{"compound": "K0.5Ag0.5NbO3/BiScO3 on BiScO3(001)", "method": "a dielectric-dependent hybrid + SOC", "remark": "this method failed a lab check: barrier for electrons", "electron barrier from the first layer into the second [eV]": 1.01}